Computed values

Crystal; Space group; Case; Method; Valence band maximum below the vacuum level [eV]; lab value
Mn2Ba3As2Te2; R-3m; (10-17) slab; r²SCAN; 3.77; -
Al2Ge2O7; C2/c; (11-1) surface; r²SCAN; 8.10; -
FeMn2S3; I4/mmm; (001) slab; r²SCAN; 4.41; -
BaSO4; F-43m; (100) slab; r²SCAN; 6.81; -
Ti2In2O7; C2/m; (111) slab; r²SCAN; 7.09; -
Cs2HgP; R-3m; (10-11) surface; r2SCAN+rVV10; 2.29; -
Na4CdOF4; P4/nmm; (001) surface; r²SCAN; 3.81; -
CO2; P4_2/mnm; (101) slab; r²SCAN; 9.16; -
V3Ga2S6; P-3m1; (0001) slab; r²SCAN; 4.03; -
B6Sb; R-3m; (10-11) slab; r2SCAN+rVV10; 5.63; -
Be2MgH6; C2/c; (31-1) slab; r²SCAN; 6.98; -
CuLiTe; P6_3mc; (10-10) slab; r2SCAN+rVV10; 3.46; -
MoFeF6; R-3; (01-12) slab; r2SCAN+U; 6.54; -
hexagonal LiI; -; (10-10) slab; r²SCAN; 6.85; LiI (Fm-3m): ionisation energy 7.3 eV (photoemission threshold)
CoO2H; Pbcn; (110) slab, ISPIN = 1; r2SCAN+rVV10; 4.70; -
Be2BCN; Pmmn; (201) slab; r²SCAN; 4.35; -